crystal  space group  case  method  remark  isotropic hyperfine coupling constant of ¹⁷⁷Hf [MHz]  axial part (A∥ − A$_{iso}$)/2 of the ¹⁷⁷Hf hyperfine tensor [MHz]
monoclinic HfO$_2$  P2$_1$/c, monoclinic  interstitial Rh, charge 0, spin 1/2, about C1 symmetry, nucleus: Hf with 7 O at 2.13 to 2.26 Å and 1 Rh at 2.46 Å, 2.46 Å from the atom with the most spin  HSE  hardly checked against measurements for such a metal; this charge is never the stable one; the isotropic part lacks core polarization  -16.5  -1.10